## CdTe (F4̄3m), interstitial Ag at the perfect screw dislocation, Burgers vector 1/2⟨110⟩, line along ⟨110⟩, core structure: shuffle set, in the middle of a six-membered ring, one defect per 18.5 Å of line
HSE06 on r2SCAN geometries results
remark: not checked against measurements
most stable charge state (at the core, Fermi level at mid-gap): 1 e
most stable charge state (in the bulk, Fermi level at mid-gap): 1 e
transition level above the bulk valence band (+3/+1, at the core): 0.37 eV

## excess Sc atom dissolved in OSG (SiCOH) with 1 methyl : 3 Si, Fermi energy at midgap
DD-PBE0 on r2SCAN geometries results
remark: not checked against measurements; the glass is a bond-switching model; a higher charge may be more stable
most stable charge state: 1 e

## interstitial Y in p-OSG (SiCOH), CH3/Si = 2/3, Fermi energy at midgap
HSE06 on r2SCAN geometries results
remark: not checked against measurements; the glass is a bond-switching model; a higher charge may be more stable
most stable charge state: 1 e

## Si (Fd3̄m), Si vacancy at the Frank partial of vacancy type, Burgers vector 1/3⟨111⟩, line along ⟨110⟩, fault plane (111), core structure: 5/7 ring, with every atom fourfold, one defect per 15.4 Å of line
HSE06 on r2SCAN geometries results
remark: not checked against measurements
most stable charge state (at the core, Fermi level at mid-gap): 0.00 e
most stable charge state (in the bulk, Fermi level at mid-gap): 0.00 e
transition level above the bulk valence band (+1/0, at the core): 0.47 eV
transition level above the bulk valence band (0/-1, at the core): 0.74 eV
transition level above the bulk valence band (+2/+1, in the bulk): 0.08 eV
transition level above the bulk valence band (+1/0, in the bulk): 0.12 eV

## ZnTe (F4̄3m), Cl on Te's site at the Zn core of the 30° Shockley partial, Burgers vector 1/6⟨112⟩, line along ⟨110⟩, glide plane (111), core structure: glide set, unreconstructed, one defect per 17.3 Å of line
HSE06 on r2SCAN geometries results
remark: not checked against measurements
most stable charge state (at the core, Fermi level at mid-gap): -1 e
most stable charge state (in the bulk, Fermi level at mid-gap): 1 e
transition level above the bulk valence band (+1/-1, in the bulk): 1.79 eV

## interstitial Co in organosilicate glass (SiCOH) with CH₂ making up a quarter of the inter-silicon bridges, Fermi energy at midgap
HSE06 on r2SCAN geometries results
remark: not checked against measurements; the glass is a bond-switching model
most stable charge state: 1 e

## an extra K atom in amorphous HfSiO4, Fermi level at mid-gap
PBEsol on r2SCAN geometries results
remark: not checked against measurements; a learned potential made the glass
most stable charge state: 1 e

## an extra La atom in amorphous SiOₓ with x = 1.75, Fermi level at mid-gap
DD-PBE0 on r2SCAN geometries results
remark: not checked against measurements; the glass is a bond-switching model
most stable charge state: 1 e